First-principles data

crystal & system & functional & largest atomic shift in the host crystal [angstrom] \\
\hline
fcc Pt & neutral N interstitial, 27 atoms/cell & r²SCAN & 0.184 \\